DFT results

compound & system & theory & shortest non-bonded adsorbate Cl to surface S distance [Å] & maximum adsorption-induced Cl–F bond length change [Å] \\
\hline
ClF$_3$ adsorption complex on an isolated two-dimensional MoS$_2$ single layer & undissociated, 0.72 molecules/nm² & r²SCAN+rVV10 & 2.82 & 0.030 \\